Calculated properties

orthorhombic LiLaGe2 [Pnma, #62]; HSE12s; DOS within ~0.4 eV of E_F: 0.224 states/eV per atom
Cu4ZnCdGe2S2Se6 [Cm]; DFT (LDA); mean atomic volume: 21 Å3/atom